Calculations on OH⁻-induced splitting of SiF3-Ge(GeH3)3 (SiGe model cluster) at its Si–Ge bond under aqueous conditions (3 additional explicit H₂O, etchant at 1 mol L⁻¹, associative reaction path) with ωB97M-V/C-PCM//B3LYP-D4 (remark: this method missed its lab check; in ωB97M-V/SMD it lies below a neighboring minimum, so is no barrier from that side) yield a Gibbs energy of the fifth transition state relative to the separated reactants (H transfer, 25 °C) of -70.2 kJ/mol.